C on O's site next to Cl on O's site in α-Al2O3 (space group R-3c) (charge 0, spin 1/2, about C1 symmetry, nucleus: Al with 5 O at 1.78 to 2.03 Å and 1 Cl at 2.28 Å, 4.86 Å from the atom with the most spin) was studied in HSE06 (remark: the isotropic part lacks core polarization), where its principal ²⁷Al hyperfine coupling of smallest magnitude equals 18.2 MHz, its intermediate-magnitude principal value of the ²⁷Al hyperfine tensor equals 18.2 MHz and its aluminum-27 A-tensor principal value with the largest magnitude equals 24.5 MHz.